First-principles data

Crystal; Symmetry; Theory; Remark; Result
Tl3AgTe2; P21/c; r2SCAN+rVV10; -; "shear modulus 10.3 GPa; Young's modulus 27.8 GPa; Poisson's ratio σ 0.34; crystallographic density Dx 8.84 g/cm3; bulk modulus 28.6 GPa; universal elastic anisotropy index 0.94"
Bi2GaTaO7; Imma; r²SCAN; -; "number of 6s electrons per bismuth atom in filled states 1.8; centroid of the occupied Bi 6s PDOS (E_VBM = 0) -8.45 eV; number of 6p electrons per bismuth atom in filled states 1.2; centroid of the occupied Bi 6p PDOS (E_VBM = 0) -4.18 eV; number of 4s electrons per gallium atom in filled states 0.5; centroid of the occupied Ga 4s PDOS (E_VBM = 0) -5.67 eV"
MgZnSe2; P3m1; r2SCAN+rVV10; -; "band gap pressure coefficient 66.4 meV/GPa; computed V(dE_g/dV) -3.84 eV; computed derivative of the smallest direct gap with respect to ln V -3.84 eV; bulk modulus 57.8 GPa"
RbCuGaF6; C2; r2SCAN shifted to the HSE06 gap; -; "direct absorption edge (α = 1 μm⁻¹) 4.77 eV; computed blueshift of the absorption onset from the bandgap 0.04 eV; direct absorption edge (α = 10 μm⁻¹) 7.54 eV; direct-transition absorption coefficient α(589 nm) 0.00 per μm; ideal solar cell efficiency for a 0.5 μm thick absorber with direct absorption only 0.0 %"
WPt6Ag; P4/mmm; r²SCAN; metallic, and in good metals electrons carry most of the heat; "Pugh's ductility index (B/G) 2.88; longitudinal acoustic velocity 4.32 km s⁻¹; transverse sound velocity 2.10 km s⁻¹; mean sound velocity vm 2.36 km s⁻¹; TD 283 K; minimum phonon thermal conductivity 0.77 W/mK"
CsK4Br5; Immm; r2SCAN+rVV10; -; "Vzz at the Cs nucleus 5.38 ×10²¹ V/m²; electric field gradient asymmetry η at the cesium nucleus 0.60; Cs NQCC (absolute value) 0.446 MHz; position of the highest-frequency peak in the cesium NQR spectrum 0.092 MHz"
BaPr2CuO5; P4/mbm; r²SCAN; -; me* 8.90 m_e
SrFeTa2N4; Cmcm; r²SCAN; -; "Vzz at the Ta nucleus -10.3 ×10²¹ V/m²; electric field gradient asymmetry η at the tantalum nucleus 0.58; Ta NQCC (absolute value) 789 MHz; position of the highest-frequency peak in the tantalum NQR spectrum 163 MHz"